Computed values

formula, space group, method, result
Ti₂W₅, Fmmm, PET-OMat-S (machine-learned potential), bulk modulus B 224 GPa
LuZnSbO, P4/nmm, MN15, calculated VBM–CBM gap 1.69 eV